DFT results

MgPt2 [I4_1/amd] | DFT-HSE06 | electronic density of states near the Fermi level (within about 0.4 eV) 0.314 states/eV per atom
Hf3Rh2Al3 [P-62m], Ge substituting for Al, 1 in 9 | DFT-PBEsol | electronic density of states near the Fermi level (within about 0.4 eV) 0.470 states/eV per atom